| Compound | Symmetry | System | Theory | Volume [Å³ per atom] |
|---|---|---|---|---|
| Pb3SiO | Pm-3m | - | SCAN+rVV10 | 24 |
| InGe | F-43m | - | vdW-DF2 | 35 |
| Ta2RuPt | Cmmm | under uniaxial strain of -1.6% in the [001] direction | PBEsol | 16 |
| pyrite-type SiN2 | - | (001) biaxial strain, ε = -2.4% | r²SCAN | 7 |
| IrMo4Al5 | P4/mmm | - | r2SCAN+rVV10 | 15 |
| CsTiI3 | P63/mmc | +1% biaxial strain in the (10-10) plane | MACE-MPA-0 (machine-learned potential) | 42 |
| SnCdS2 | R-3m | at 1.5 GPa | PET-MAD-S 1.6 (machine-learned potential) | 22 |
| CdSn4Se5 | I4/m | - | r²SCAN | 27 |